When MgI2 in P42/mnm, #136 is calculated with r2SCAN with the gap of HSE06, with independent particles, the largest principal refractive index at 450 nm is 2.22.